First-principles data

Compound; Symmetry; System; Method; Remark; Lowest principal value of the saddle's elastic dipole less the ground state's orientation average (positive if it expands the crystal) [eV]; Middle principal value of the saddle's elastic dipole less the ground state's orientation average (positive if it expands the crystal) [eV]; Highest principal value of the saddle's elastic dipole less the ground state's orientation average (positive if it expands the crystal) [eV]
InGaZnO4; P2/m; Mg migration by the interstitial mechanism, with its cations ordered, path: the lowest for long-range travel along one line, charge +2; HSE; not checked against measurements; -6.7; -0.1; 6.2